Simulation summary

1. t-ZrO2, tin on the zirconium site, 1 in every 16 substituted: r2SCANh calculated widest gap in the density of states around EF 5.533 eV, calculated energy of the lowest unoccupied state relative to the highest occupied state 5.533 eV; vs experimental value: undoped ZrO2 (tetragonal, P42/nmc): band gap 5.8 eV
2. LiNbO3-type ZnSnO3 [R3c], Te substituting for Sn, 1 in 8: DD-r2SCANH calculated widest gap in the density of states around EF 2.847 eV, calculated energy of the lowest unoccupied state relative to the highest occupied state 2.847 eV; vs experimental value: undoped ZnSnO3 (R3c): band gap 3.4 eV
3. tetragonal GdVO4 [I41/amd], zirconium on the vanadium site, dopant: Zr, 25%: HSE06 hybrid DFT calculated widest gap in the density of states around EF 4.148 eV, calculated energy of the lowest unoccupied state relative to the highest occupied state 0.000 eV, total magnetization of the cell 27 Bohr magnetons, maximum local spin moment 6.851 Bohr magnetons
4. Cd2Zn3S3Se2 [Cm], neutral S vacancy (next to 1 Cd and 3 Zn), 30-atom cell: HSE06 hybrid DFT calculated widest gap in the density of states around EF 1.946 eV, calculated energy of the lowest unoccupied state relative to the highest occupied state 1.946 eV
5. LiBrF4 [I-4], neutral F vacancy, 48-atom cell: RS-DDH calculated widest gap in the density of states around EF 5.384 eV, calculated energy of the lowest unoccupied state relative to the highest occupied state 5.384 eV, total magnetization of the cell 1 Bohr magnetons, maximum local spin moment 0.357 Bohr magnetons
6. perovskite KVF3 [Pm-3m], neutral F vacancy, 40-atom cell: r2SCAN meta-GGA (remark: not the ground state) calculated widest gap in the density of states around EF 0.883 eV, calculated energy of the lowest unoccupied state relative to the highest occupied state 0.883 eV
7. tetragonal Ba4PBiO [I4mm], selenium on the bismuth site, 1 in every 5 substituted: r2SCAN meta-GGA calculated widest gap in the density of states around EF 0.994 eV, calculated energy of the lowest unoccupied state relative to the highest occupied state 0.000 eV
8. ScPS4, nanosheet: HSEsol calculated widest gap in the density of states around EF 2.978 eV, calculated energy of the lowest unoccupied state relative to the highest occupied state 2.978 eV
9. chalcopyrite AgGaSe2: r2SCAN meta-GGA calculated widest gap in the density of states around EF 0.840 eV, calculated energy of the lowest unoccupied state relative to the highest occupied state 0.840 eV; vs experimental value: band gap 1.83 eV (direct)
10. MgCd3Se4 [P-43m]: HSE06 hybrid DFT calculated widest gap in the density of states around EF 1.996 eV, calculated energy of the lowest unoccupied state relative to the highest occupied state 1.996 eV
11. CuAlSTe [I212121], Cd substituting for Al, 1 in 8: DFT-LDA calculated widest gap in the density of states around EF 0.587 eV, calculated energy of the lowest unoccupied state relative to the highest occupied state 0.000 eV
12. double perovskite La2NiPtO6, neutral vacancy on the oxygen sublattice (site 3 of 3), 40-atom host supercell: HSE06 hybrid DFT calculated widest gap in the density of states around EF 2.583 eV, calculated energy of the lowest unoccupied state relative to the highest occupied state 2.583 eV, total magnetization of the cell 8 Bohr magnetons, maximum local spin moment 1.718 Bohr magnetons
13. orthorhombic MgCd2SeTe2 [Imm2], gallium on the cadmium site (next to 2 Se and 2 Te), 1 in every 10 substituted: DFT (PBEsol) calculated widest gap in the density of states around EF 0.694 eV, calculated energy of the lowest unoccupied state relative to the highest occupied state 0.000 eV
14. rhombohedral RhIrB2O6 [R-3], platinum on the iridium site, 1 in every 4 substituted: TPSSh calculated widest gap in the density of states around EF 1.036 eV, calculated energy of the lowest unoccupied state relative to the highest occupied state 0.000 eV, total magnetization of the cell 1 Bohr magnetons, maximum local spin moment 0.546 Bohr magnetons
15. half-Heusler TiPtGe [F-43m], scandium on the platinum site, 1 in every 8 substituted: r2SCAN meta-GGA calculated widest gap in the density of states around EF 0.502 eV, calculated energy of the lowest unoccupied state relative to the highest occupied state 0.502 eV
16. monoclinic Hf2S3Se [Pm], neutral sulfur interstitial, 24-atom host supercell: HSE06+D3(BJ) calculated widest gap in the density of states around EF 1.571 eV, calculated energy of the lowest unoccupied state relative to the highest occupied state 1.571 eV